{"formula": "Mg2Sn5", "sg": "P4/mbm", "case": "(100) surface, 10.4 Å film", "xc": "WC", "workfunction [eV]": 4.0}
{"formula": "monoclinic NbW2Mo2S10", "sg": "Cm, No. 8", "case": "two-dimensional (2D) nanosheet, 1 layer", "xc": "HSEsol", "workfunction [eV]": 6.1}
{"formula": "orthorhombic CoNi3Al3", "sg": "Imm2, No. 44", "case": "(100) surface, 5.3 Å film", "xc": "GGA-PBEsol", "workfunction [eV]": 4.4}
{"formula": "tetragonal HfPd4Zn5", "sg": "P4/mmm, No. 123", "case": "(101) surface, 12.1 Å film", "xc": "HSE12", "workfunction [eV]": 4.2}
{"formula": "Au2Cu8Ge", "case": "slab cut parallel to the (100) plane, about 13 Å thick (on the ordered crystal's own axes), with Hg for the outermost Au", "xc": "GGA-PBEsol", "workfunction [eV]": 4.8}
{"formula": "tetragonal TaRh2Al", "sg": "I4/mmm, No. 139", "case": "(100) surface, 4.0 Å film", "xc": "r²SCAN", "workfunction [eV]": 4.6}
{"formula": "CrIr4", "case": "slab cut parallel to the (110) plane, about 8 Å thick ({210} on the underlying cubic axes), with Au for the outermost Ir", "xc": "HSE", "remark": "doubtful", "workfunction [eV]": 4.9}
{"formula": "Ru4RhAl5", "sg": "P4/m", "case": "(110) surface, 9.4 Å film", "xc": "GGA-PBEsol", "workfunction [eV]": 4.3}